Computed values

Compound & Space group & Case & Functional & Bulk modulus [GPa] \\
\hline
Ga2Hf3 & P4/mbm, tetragonal & on the lattice of Hf3Si2 & SevenNet-l3i5 (machine-learned potential) & 169 \\
Cu2AgAsSeS3 & Cm & - & MACE-MPA-0 (machine-learned potential) & 55 \\